Computed values

galaxite (Al2MnO4) by r2SCAN+U+rVV10 => ΔE_f -3.0 eV/atom [measured: formation enthalpy = -2104.6 kJ/mol (298 K)]
Pr2SeS2 (space group Pnma), temperature: 300, doping: 20 by a constant relaxation time in r2SCAN => n-type Seebeck coefficient S (CRTA, n = 10²⁰ cm⁻³, T = 300 K) -66 uV/K, Seebeck coefficient at 300 K and a hole concentration of 10²⁰ cm⁻³ in the constant relaxation time approximation 144 uV/K